Computed values

monoclinic Sr3Pt2In3 (space group C2/m) by DFT-r2SCAN -> ρλ along the worst axis 30.5 ×10⁻¹⁶ Ω m²